{"compound": "strontium iron niobate", "space_group": "C2/m", "method": "SOGGA", "remark": "not the ground state", "ΔH_f [eV/atom]": -2.58}
{"compound": "CrZr2NbN4", "space_group": "C2/m", "method": "MACE-MPA-0 (machine-learned potential)", "ΔH_f [eV/atom]": -1.18}